According to PBE0-D3(BJ)//ωB97X-D3(BJ), gaseous GeHI (name: iodogermylene) (remark: not checked against measurements) has an AIE of 8.83 eV and an adiabatic electron affinity of 1.58 eV. According to r2SCAN on HSE06 geometries, Si-site Mg in β-trisilicon tetranitride (charge 0, spin 1, about Cs symmetry, nucleus: Si with 4 N at 1.65 to 1.77 Å, 3.56 Å from the atom with the most spin, mean of 2 alike) has an atomic spin population (Voronoi partitioning) of 0.001 electrons. At the a collision-limit estimate on ωB97M(2)//PBE0-D3(BJ) level, the gas-phase reaction Ge(NMe2) → Ge + NMe2 (remark: not checked against measurements) shows an upper limit of log10 k∞ (k∞ in s⁻¹) at 200 °C of -17.9, an upper limit of log10 k∞ (k∞ in s⁻¹) at 300 °C of -11.8 and an upper limit of log10 k∞ (k∞ in s⁻¹) at 400 °C of -7.6. According to transition-state theory on rev-vdW-DF2//r2SCAN+rVV10, the reaction O-H* + Ru(EtCp)2 → O-Ru(EtCp)* + EtCpH (Ru(EtCp)2 = bis(ethylcyclopentadienyl)ruthenium) at a full inhibitor layer of hexamethyldisilazane (bound by SiMe3(NHSiMe3) + H* → SiC3H9* + SiC3H11N; 2.8 per nm²), less one molecule per cell, on amorphous SiO2 with 4.1 OH per nm² (1.45 nm² cell, gas at 10 Pa) (remark: not checked against measurements; one patch of a glass that a learned potential made; the slab has a lower form; with estimated vibrations) has a log10(net TOF / s⁻¹) at 150 °C, without competing reactions of -23.8, a log10(net TOF / s⁻¹) at 250 °C, without competing reactions of -19.9 and a log10(net TOF / s⁻¹) at 350 °C, without competing reactions of -17.2.